Mg2Cd3S3Se2 [Imm2], As substituting for S (site 2 of 3), 1 in 9; HSE03; computed widest gap near the Fermi level 1.110 eV; computed gap between filled and empty levels 0.598 eV; net spin moment of the cell 1 μB; largest spin moment on one atom 0.425 μB
BaHAt [P4/nmm], neutral H vacancy, 24-atom cell; HSE06; computed widest gap near the Fermi level 2.077 eV; computed gap between filled and empty levels 1.232 eV; net spin moment of the cell 1 μB; largest spin moment on one atom 0.027 μB
high-pressure clinoenstatite (MgSiO3) [C2/c], C substituting for O (4-fold site), 8.33% C; AM05 (remark: doubtful); computed widest gap near the Fermi level 1.959 eV [measured: undoped MgSiO3 (enstatite, Pbca): band gap = 8.8 eV (300 K, normal-incidence specular reflectance)]
Mo₃Se₄ [R3̄], substitutional tungsten impurity at the molybdenum site, 1-in-12 replacement; HISS (remark: doubtful: the cell isn't fully relaxed); computed widest gap near the Fermi level 1.347 eV; computed gap between filled and empty levels 0.268 eV [measured: undoped Mo3Se4 (Chevrel phase, R-3): band gap = 0 eV (a metal, no gap)]
Pb₄SSe₃ [P4/mmm], substitutional arsenic impurity at the selenium site (site 2 of 2), 1-in-12 replacement; HSE06; computed widest gap near the Fermi level 0.426 eV; computed gap between filled and empty levels 0.000 eV
sanmartinite (ZnWO₄), substitutional arsenic impurity at the zinc site, 1-in-4 replacement; RS-DDH; computed widest gap near the Fermi level 2.309 eV; computed gap between filled and empty levels 1.297 eV; net spin moment of the cell 1 μB; largest spin moment on one atom 0.420 μB
YScN₂ [P3̄m1], substitutional sulfur impurity at the nitrogen site (next to 6 Y), 1-in-24 replacement; HSE06; computed widest gap near the Fermi level 0.830 eV; computed gap between filled and empty levels 0.000 eV
Tl2PbHfS4 [C2/c], neutral S interstitial, 32-atom cell; HSE06; computed widest gap near the Fermi level 1.699 eV; computed gap between filled and empty levels 1.699 eV
Ga₂Al₃PAs₄ [Imm2], neutral aluminum-on-gallium antisite (next to 4 As), cell size N_atoms = 30; HSE06; computed widest gap near the Fermi level 2.110 eV; computed gap between filled and empty levels 2.110 eV
Ag₃VSe₄ [P4̄3m]; HSE06; computed widest gap near the Fermi level 1.572 eV; computed gap between filled and empty levels 1.572 eV
Pb₄S₃Se [Fmm2]; HISS; computed widest gap near the Fermi level 0.930 eV; computed gap between filled and empty levels 0.930 eV
rutile TiO₂ [P4₂/mnm], substitutional selenium impurity at the oxygen site, 1-in-32 replacement; HSE06; computed widest gap near the Fermi level 2.572 eV; computed gap between filled and empty levels 2.572 eV [measured: undoped TiO2 (rutile, P42/mnm): band gap = 3.0 eV (bulk)]